formula, case, method, remark, "log10 of the rate constant of crossing the barrier in s⁻¹ (from the adsorbed state, 25 °C)", "log10 of the rate constant of crossing the barrier in s⁻¹ (from the adsorbed state, 250 °C)", "log10 of the rate constant of crossing the barrier in s⁻¹ (from the adsorbed state, 600 °C)"
amorphous Si3N4 with 4.3 F and 4.3 NH per nm², "etch step (*N)2(*NH)SiF + HF(g) + H2O(g) → (*N)(*NH)SiF2 + *NH + H2O(g) (HF breaking the Si-N back bond (to *N), with H2O as the proton's relay), at the Si that starts bonded to F at 1.59, N at 1.69, N at 1.80 and N at 1.84 Å, whose 1.80 Å bond breaks, 1.16 nm² cell", transition-state theory on HSE06-D3(BJ)//r²SCAN+rVV10, "r2SCAN+rVV10 missed its lab check on barriers; a lower path may exist; its edge-sharing tetrahedra may be unusually reactive; one patch of a glass that a learned potential made; one site of one small amorphous model; the surface is metastable, as it has a lower form", -10.1, -0.9, 4.0